[HSE06 on r2SCAN geometries] amorphous InGaO_x (In/Ga = 2/1), Ga atom (bonded to 5 O; 3.30 Å from the defect) at an O vacancy (charge 0; the missing O was bonded to 2 In and 1 Ga; nearest metals In at 1.7 Å, In at 1.7 Å, Ga at 2.6 Å, Ga at 3.1 Å and Ga at 3.3 Å) (remark: such values missed their lab check; a learned potential made the glass; it may ionize in a larger cell): nuclear quadrupole coupling constant C_Q of ⁷¹Ga = -24.5 MHz
[DFT (r2SCAN)] amorphous mixed oxide of indium, gallium and zinc in the atomic proportions 1:2:1, Ga atom (bonded to 4 O; 1.99 Å from the defect) at an O vacancy (charge +2; the missing O was bonded to 2 In and 1 Ga; nearest metals Ga at 2.0 Å, In at 2.0 Å, In at 2.9 Å, In at 3.4 Å and Ga at 3.5 Å) (remark: such values missed their lab check; a learned potential made the glass; includes a lasting rearrangement of the glass): nuclear quadrupole coupling constant C_Q of ⁷¹Ga = -7.3 MHz, asymmetry parameter η of the electric field gradient tensor = 0.72
[LAK on r2SCAN geometries] a-InGaZnO4 model prepared by cooling at 3 K/ps, Ga atom (bonded to 5 O; 3.55 Å from the defect) at interstitial H (charge -1; as H on metal; nearest metals In at 1.8 Å, Zn at 1.9 Å, Zn at 2.1 Å, Zn at 2.3 Å and In at 3.2 Å) (remark: such values missed their lab check; a learned potential made the glass; usually not the lowest form at this charge; includes a lasting rearrangement of the glass): nuclear quadrupole coupling constant C_Q of ⁷¹Ga = 12.7 MHz
[DFT (r2SCAN)] amorphous GaZnO_x (Ga/Zn = 5/1), Ga atom (bonded to 5 O; 3.91 Å from the defect) at an O vacancy (charge +2; the missing O was bonded to 1 Ga and 2 Zn; nearest metals Ga at 2.3 Å, Zn at 2.9 Å, Ga at 2.9 Å, Zn at 2.9 Å and Ga at 3.3 Å) (remark: such values missed their lab check; a learned potential made the glass): nuclear quadrupole coupling constant C_Q of ⁷¹Ga = 16.7 MHz, asymmetry parameter η of the electric field gradient tensor = 0.42
[DFT (r2SCAN)] amorphous mixed oxide of indium, gallium and zinc in the atomic proportions 2:3:1, Ga atom (with a share of the trapped electrons; neighbours O at 1.83, 1.87 and 1.90 Å; nearest metal Ga at 2.59 Å; 1.48 Å from the defect) at an O vacancy (charge 0; the missing O was bonded to 1 In and 2 Ga; nearest metals Ga at 1.5 Å, Ga at 1.5 Å, In at 2.3 Å, Ga at 2.7 Å and Ga at 3.5 Å) (remark: such values missed their lab check; a learned potential made the glass): nuclear quadrupole coupling constant C_Q of ⁷¹Ga = -5.4 MHz, asymmetry parameter η of the electric field gradient tensor = 0.73
[DFT (r2SCAN)] amorphous In-Ga-Zn oxide (In:Ga:Zn = 2:1:1), Ga atom (bonded to 4 O at 1.83 to 1.90 Å) (the lower in coupling of 2 such), defect-free, quenched sample 7 (remark: such values missed their lab check; a learned potential made the glass): nuclear quadrupole coupling constant C_Q of ⁷¹Ga = 18.5 MHz, asymmetry parameter η of the electric field gradient tensor = 0.88
[HSE06 on r2SCAN geometries] amorphous GaZnO_x (Ga/Zn = 1/5), Ga atom (bonded to 4 O; 3.80 Å from the defect) at an O vacancy (charge +2; the missing O was bonded to 4 Zn; nearest metals Zn at 2.4 Å, Zn at 2.5 Å, Zn at 2.5 Å, Zn at 2.7 Å and Zn at 3.6 Å) (remark: such values missed their lab check; a learned potential made the glass): nuclear quadrupole coupling constant C_Q of ⁷¹Ga = 31.1 MHz
[DFT (r2SCAN)] amorphous Ga-Zn oxide (Ga:Zn = 1:1), Ga atom (bonded to 4 O; 3.52 Å from the defect) at interstitial H (charge +1; as a hydroxyl; nearest metals Zn at 2.3 Å, Zn at 2.4 Å, Zn at 2.5 Å, Zn at 2.8 Å and Zn at 3.2 Å) (remark: such values missed their lab check; a learned potential made the glass): nuclear quadrupole coupling constant C_Q of ⁷¹Ga = 12.9 MHz, asymmetry parameter η of the electric field gradient tensor = 0.28
[r2SCAN with semicore states] amorphous mixed oxide of indium, gallium and zinc in the atomic proportions 3:1:2, Ga atom (bonded to 4 O at 1.84 to 1.89 Å), defect-free, quenched sample 2 (remark: such values missed their lab check; a learned potential made the glass): nuclear quadrupole coupling constant C_Q of ⁷¹Ga = 30.2 MHz
[DFT (r2SCAN)] amorphous mixed oxide of indium, gallium and zinc in the atomic proportions 4:1:1, Ga atom (bonded to 5 O; 3.87 Å from the defect) at an O vacancy (charge +2; the missing O was bonded to 3 In and 1 Zn; nearest metals In at 2.3 Å, In at 2.4 Å, In at 2.4 Å, Zn at 2.7 Å and Ga at 3.6 Å) (remark: such values missed their lab check; a learned potential made the glass; includes a lasting rearrangement of the glass): nuclear quadrupole coupling constant C_Q of ⁷¹Ga = -11.8 MHz, asymmetry parameter η of the electric field gradient tensor = 0.58
[HSE06 on r2SCAN geometries] amorphous In-Ga oxide (In:Ga = 1:1), Ga atom (bonded to 5 O; 3.48 Å from the defect) at an O vacancy holding one H (charge +1; as H on metal; the missing O was bonded to 2 In and 2 Ga; nearest metals In at 2.2 Å, Ga at 2.4 Å, Ga at 2.4 Å, In at 2.8 Å and Ga at 3.4 Å) (remark: such values missed their lab check; a learned potential made the glass): nuclear quadrupole coupling constant C_Q of ⁷¹Ga = 29.0 MHz
[HSE06 on r2SCAN geometries] amorphous mixed oxide of indium, gallium and zinc in the atomic proportions 1:3:6, Ga atom (bonded to 4 O; 3.03 Å from the defect) at an O vacancy (charge +2; the missing O was bonded to 2 Ga and 2 Zn; nearest metals Zn at 2.4 Å, Ga at 2.4 Å, Zn at 2.5 Å, Ga at 3.0 Å and Zn at 3.1 Å) (remark: such values missed their lab check; a learned potential made the glass): nuclear quadrupole coupling constant C_Q of ⁷¹Ga = 21.0 MHz
[LAK on r2SCAN geometries] amorphous mixed oxide of indium, gallium and zinc in the atomic proportions 2:2:1, Ga atom (bonded to 4 O at 1.78 to 1.90 Å), defect-free, quenched sample 7 (remark: such values missed their lab check; a learned potential made the glass): nuclear quadrupole coupling constant C_Q of ⁷¹Ga = -20.0 MHz
[DFT (r2SCAN)] amorphous mixed oxide of indium, gallium and zinc in the atomic proportions 5:1:3, Ga atom (neighbours O at 1.89, 1.89, 1.99 and 2.02 Å; H at 1.71 Å; nearest metal In at 3.01 Å; 1.71 Å from the defect) at an O vacancy holding one H (charge +1; as H on metal; the missing O was bonded to 1 Ga and 2 Zn; nearest metals Ga at 1.8 Å, Zn at 2.0 Å, Zn at 2.3 Å, Zn at 2.9 Å and Zn at 3.2 Å) (remark: such values missed their lab check; a learned potential made the glass): nuclear quadrupole coupling constant C_Q of ⁷¹Ga = -6.6 MHz, asymmetry parameter η of the electric field gradient tensor = 0.73
[HSE06 on r2SCAN geometries] amorphous In-Ga oxide (In:Ga = 3:1), Ga atom (neighbours O at 1.82, 1.82 and 1.84 Å; H at 1.61 Å; nearest metal Ga at 2.85 Å; 1.61 Å from the defect) at an O vacancy holding one H (charge +1; as H on metal; the missing O was bonded to 1 In and 2 Ga; nearest metals Ga at 1.8 Å, Ga at 2.2 Å, In at 2.3 Å, In at 3.2 Å and Ga at 3.2 Å) (remark: such values missed their lab check; a learned potential made the glass): nuclear quadrupole coupling constant C_Q of ⁷¹Ga = 12.3 MHz, asymmetry parameter η of the electric field gradient tensor = 0.49
[LAK on r2SCAN geometries] amorphous In-Ga-Zn oxide (In:Ga:Zn = 1:4:1), Ga atom (bonded to 5 O; 3.44 Å from the defect) at interstitial H (charge -1; as H on metal; nearest metals Zn at 1.6 Å, Ga at 1.8 Å, Ga at 2.7 Å, Ga at 3.4 Å and Ga at 3.4 Å) (remark: such values missed their lab check; a learned potential made the glass; usually not the lowest form at this charge): nuclear quadrupole coupling constant C_Q of ⁷¹Ga = 11.7 MHz